DFT-r2SCAN gives Ti-doped antipolar orthorhombic Pbca Hf0.5Zr0.5O2 with 6.25% of the cation sites occupied by Ti (lattice-matched to the polar phase's (001) plane under 0% biaxial strain, own minimum-energy orientation, cation disorder from a single Hf15Zr15Ti2O64 SQS) (remark: not checked against measurements) a shortest edge of the pseudocubic cell of 5.004 Å, a middle edge of the pseudocubic cell of 5.031 Å and a longest edge of the pseudocubic cell of 5.265 Å.

ωB97M-V//ωB97X-D3(BJ) gives electron ionization of gaseous MoBr with loss of a neutral bromine atom to leave Mo⁺ + 2e⁻ (remark: not checked against measurements; includes a large, rough spin-orbit shift) a thermochemical threshold energy at 0 K of 10.12 eV.

r²SCAN ΔSCF on r²SCAN+rVV10 geometries gives a B atom (bonded to 3 F, and to 2 Ru of the surface) of intact adsorbed BF3 on bare RuAl(110) (coverage 1.00 per nm²) (remark: its lab check passed, but had no case like this) a core-level B 1s binding energy (from the Fermi level, calibrated to one measured line) of 192.78 eV.

DLPNO-CCSD(T)/CBS//B3LYP-D4 plus ωB97M-V/SMD solvation predicts that the aqueous cleavage of the Si-H bond of SiF3-H by HF (3 further explicit waters, etchant at 1 mol/L, associative path) (remark: this method missed its lab check; the change with temperature is unreliable) has a log10 of the Eyring rate per bond in s⁻¹ (80 °C, 1 mol/L of etchant) of 2.5.

rev-vdW-DF2//r²SCAN+rVV10 gives the reaction OH(surface) + 1/2 Cl2(g) → Cl(surface) + 1/2 O2(g) + 1/2 H2(g) on Cl-exchanged α-cristobalite SiO2(101) (initially 4.9 single silanols per nm², 2.5 OH per nm² replaced by Cl) (lateral cell area of 1.63 nm²) (remark: not checked against measurements) a mean reaction energy (from zero up to this coverage) of 1.73 eV.

HSE06 on r²SCAN geometries gives an O atom (bonded to 3 In and 1 Ga; 3.09 Å from the defect) at an O vacancy holding one H (charge +1; as H on metal; the missing O was bonded to 3 In; nearest metals In at 2.1 Å, In at 2.1 Å, In at 2.1 Å, Ga at 3.5 Å and In at 3.8 Å) in amorphous indium gallium zinc oxide with an atomic ratio of In:Ga:Zn = 3:1:1 (remark: such values missed their lab check; a learned potential made the glass) a quadrupole coupling C_Q of ¹⁷O of -2.09 MHz.

DFT-r2SCAN predicts that an In atom (neighbours O at 2.12, 2.16, 2.17, 2.22, 2.24 and 2.27 Å; nearest metal Zn at 3.23 Å; 4.0 Å from the defect) at interstitial H (charge 0; as H on metal; nearest metals Zn at 1.9 Å, In at 2.0 Å, Ga at 2.6 Å, In at 2.9 Å and Zn at 3.0 Å) in amorphous indium gallium zinc oxide with an atomic ratio of In:Ga:Zn = 3:1:2 (remark: a learned potential made the glass; the structure isn't a minimum in HSE06; this method's Ga and In couplings were 30 to 70% too small in two measured radicals; the isotropic part lacks core polarization; this form is never the stable one in HSE06) has an isotropic ¹¹⁵In hyperfine coupling of -48.6 MHz, a principal ¹¹⁵In hyperfine value (smallest in size) of -47.9 MHz, a principal ¹¹⁵In hyperfine value (middle in size) of -48.4 MHz and a principal ¹¹⁵In hyperfine value (largest in size) of -49.4 MHz.

HSE06-D3(BJ)//r²SCAN+rVV10 gives the etch step XeF2(g) → 2 F (each on 1 Si) + Xe (near the surface, with no covalent bond to it) (XeF2 breaking its Xe-F bond) on bare Si(100), with buckled dimers (p(2×2)) (1.18 nm² cell) (remark: not checked against measurements) a reaction energy (from the separated reactants to the product) of -8.41 eV.